formula	functional	remark	adatom binding energy relative to the free atom (negative = bound) [eV]
Mg/Rh(110) (single adatom)	RPBE	the same calculation in r2SCAN+rVV10 missed its lab check on metal adatoms	-2.541
single Co adatom on Cr-substituted Cu(111) (Cr in 1/4 of the top layer)	RPBE	the same calculation in r2SCAN+rVV10 missed its lab check on metal adatoms; functionals disagree on its spin; the added element's arrangement is assumed	-2.555
isolated copper adatom on a two-layer pseudomorphic copper film on the (111) surface of platinum	r2SCAN+rVV10	this method missed its lab check on metal adatoms; it's partly embedded in the top layer; the slab's magnetism may be an artefact; the added element's arrangement is assumed	-3.366
isolated W adatom on two pseudomorphic Ag layers grown on W(110)	r2SCAN+rVV10	this method missed its lab check on metal adatoms; a lower site may have been missed; the adatom is metastable, as it's lower once it enters or rearranges the surface; the added element's arrangement is assumed	-2.611
a single Zn adatom on TiN(111), with a full layer of F in the places of the next N	rev-vdW-DF2	the same calculation in r2SCAN+rVV10 missed its lab check on metal adatoms; an idealized termination	-0.103
single Co adatom on Mo(110) with both in-plane lattice constants reduced by 3%	RPBE	the same calculation in r2SCAN+rVV10 missed its lab check on metal adatoms; functionals disagree on its spin	-3.944
B/Ni(111) (single adatom)	RPBE	not checked against measurements	-5.345
single Ir adatom on monolayer WSe<sub>2</sub>	HSE06+D3(BJ)//r2SCAN+rVV10	the same calculation in r2SCAN+rVV10 missed its lab check on metal adatoms	-2.549
single Pt adatom on monolayer MoSe<sub>2</sub>	HSE06+D3(BJ)//r2SCAN+rVV10	the same calculation in r2SCAN+rVV10 missed its lab check on metal adatoms	-2.949
single Zr adatom on bare CoSi2(111), ending in a Si-Co-Si trilayer	RPBE	the same calculation in r2SCAN+rVV10 missed its lab check on metal adatoms	-6.883
single Na atom adsorbed on clean GaN(10-10)	r2SCAN+rVV10	this method missed its lab check on metal adatoms	-1.754
a single Os adatom on bare β-Si3N4(0001)	r2SCAN+rVV10	this method missed its lab check on metal adatoms; the surface is metastable, as it has a lower form	-6.032
a single W adatom on Ta(110) with Cr in a quarter of its top layer	GGA-PBEsol	the same calculation in r2SCAN+rVV10 missed its lab check on metal adatoms; the added element's arrangement is assumed	-7.904
single In adatom on Cl-terminated Si(111) (one Cl per surface Si atom)	r2SCAN+rVV10	this method missed its lab check on metal adatoms; may depend on the cell and k-mesh	-1.558
Pb/1T-HfS<sub>2</sub> monolayer (single adatom)	r2SCAN+rVV10	this method missed its lab check on metal adatoms; may depend on the cell and k-mesh	-1.890
Y/Ag(111) (single adatom)	GGA-PBEsol	the same calculation in r2SCAN+rVV10 missed its lab check on metal adatoms	-3.633